DFT results

Crystal & Space group & System & Method & Result \\
\hline
silver fluoride AgF & - & sheet, +2% in-plane biaxial strain & SevenNet-l3i5 (machine-learned potential) & strain-induced change in total energy 6.454 meV/atom; mean in-plane 2D stress (positive = tensile) 1.658 N/m \\
LiNbO3-type ZnTiO$_{3}$ & No. 161 & +3.6% [0001] uniaxial strain & PET-OMAD-S (machine-learned potential) & strain-induced change in total energy 7.499 meV/atom; stress along the uniaxial loading direction (positive for tension) 6.464 GPa \\
Co-Cu-Al compound Co$_{2}$Cu$_{5}$Al & No. 166 & -0.75% [0001] uniaxial strain & EAM (force field) & strain-induced change in total energy 0.385 meV/atom; stress along the uniaxial loading direction (positive for tension) -1.376 GPa \\
Al3B4P5As2 & Imm2 & +1.5% biaxial strain in the (010) plane & PET-OMAD-S+D3(BJ) (machine-learned potential) & strain-induced change in total energy 5.545 meV/atom; mean in-plane stress (negative in compression) 3.810 GPa \\
ordered Mg$_{0.5}$Zn$_{0.5}$GaAlO$_{4}$ & No. 44 & (001)-plane biaxial strain: -1% & SevenNet-l3i5 (machine-learned potential) & strain-induced change in total energy 1.428 meV/atom; mean in-plane stress (negative in compression) -2.254 GPa \\
monoclinic HfO2 & P21/c & -2.25% biaxial strain in the (001) plane, other dimensions held & PET-OMAD-S (machine-learned potential) & strain-induced change in total energy 19.71 meV/atom; mean in-plane stress (negative in compression) -12.94 GPa \\
rhodium palladium nickel germanide RhPdNi$_{2}$Ge$_{2}$ & No. 99 & +1.5% [100] uniaxial strain, lateral dimensions fixed & MACE-MPA-0 (machine-learned potential) & strain-induced change in total energy 1.824 meV/atom; stress along the uniaxial loading direction (positive for tension) 2.849 GPa \\
ordered Cd$_{0.5}$Zn$_{0.5}$Se$_{0.875}$Te$_{0.125}$ & No. 156 & +6.75% [11-20]/[0001] shear strain & Stillinger-Weber (force field) & strain-induced change in total energy 8.611 meV/atom; shear stress component 1.648 GPa \\